formula, symmetry, method, bulk modulus [GPa]
hexagonal intermetallic ScHfPt4Ga2, #187, r²SCAN, 180
monoclinic nickel cobalt oxide NiCo2O6, #12, r2SCAN+U+rVV10, 83